* interstitial H near the interface of amorphous Al2O3 on monolayer MoS2, 0.4 Å into the monolayer MoS2 from interface 2, bonded to 1 O at charge +1, bonded to 1 Al at charge -1, Fermi level at the VBM of monolayer MoS2, against H2 molecules: r²SCAN+rVV10 (remark: one site in one model; not checked against measurements) E_form(q = 0) 1.48 eV